HSE06+D3(BJ)-ATM gives Ba2CaTi3O9 [Cmmm] (+3.6% shear strain between [001] and [100]) a calculated energy band gap of 3.20 eV. GGA-PBE gives Ba₃AsBi [P6₃/mmc] a calculated energy band gap of 0.00 eV. GGA-PBE gives Ge7Si [Pmm2] a calculated energy band gap of 0.00 eV. DFT-LDA gives AlTaO₄ [I4₁md] a calculated energy band gap of 2.32 eV. PBE0@PBE predicts that AgNbN₂ [R3̄m] (in the NaNbN₂ lattice) has a calculated energy band gap of 2.55 eV. PBE0+D3(BJ) predicts that Ta₂O₅ [Cmmm] (uniaxially strained by +2% along [010]) has a calculated energy band gap of 4.42 eV. As measured, unstrained Ta2O5 (phase not stated) has a band gap of 3.85 eV (crystalline). DFT-LDA predicts that VPtTe₄ [C2/m] (uniaxially strained by -0.75% along [001]) has a calculated energy band gap of 0.00 eV. r²SCAN gives Sc3YIn2Ga3N9 [P31m] a calculated energy band gap of 2.29 eV. DFT-LDA predicts that HgZnNCl [P3m1] (in the CdZnNCl lattice) has a calculated energy band gap of 0.00 eV. HSE06@PBE predicts that ordered InP₀.₇₅As₀.₂₅ [Cm] (under biaxial strain of -0.5% in the (010) plane) has a calculated energy band gap of 1.06 eV. LAK predicts that ZrGeO₄ [P2₁/c] has a calculated energy band gap of 3.16 eV. WC predicts that MnSn₂ [I4/mcm] has a calculated energy band gap of 0.00 eV. HSE gives WMoS₂Te₂ [P3m1] a calculated energy band gap of 0.83 eV. PBE0 predicts that BaCaTi₂O₆ [P4/mmm] (ordered, space group P4/mmm, 33% unlike pairs) has a calculated energy band gap of 3.98 eV. r2SCAN+D3(BJ)-ATM gives HfSSe [R3m] (uniaxially strained by +2% along [11̄00]) a calculated energy band gap of 0.60 eV. HSE06@PBE predicts that PbSbAsO6 [P-31c] (+1.2% biaxial strain in the (0001) plane) has a calculated energy band gap of 2.99 eV.